Calculated properties

At the MACE-MPA-0 (machine-learned potential) level, Tl$_{2}$CdSe$_{2}$O$_{6}$ in R$\bar{3}$m shows an elastic constant C44 of 7.46 GPa, a Poisson's ratio (Hill average) of 0.375, a longitudinal speed of sound in a polycrystal of 3.191 km/s, a transverse speed of sound in a polycrystal of 1.429 km/s and an elastic Debye temperature of 183.4 K.
According to PBEsol, B$_{3}$NP$_{2}$ in Imm2 (+3% (100) biaxial strain, out-of-plane dimension fixed) has a hole mass (harmonic mean over directions) of 0.292 m_e, an energy relative to the unstrained cell of 29.15 meV/atom and a mean in-plane stress, positive in tension of 15.58 GPa.
According to PET-OMat-S (machine-learned potential), a sheet of Sb$_{2}$SeTe$_{2}$ (biaxially strained in plane by -3%) has an energy relative to the unstrained cell of 12.03 meV/atom and a mean in-plane stress, positive in tension of -2.024 N/m.
At the LDA level, Al$_{2}$B$_{2}$N$_{3}$P in Pmm2 (pressurized to 2 GPa) shows a mean electron mass of 0.41 electron masses.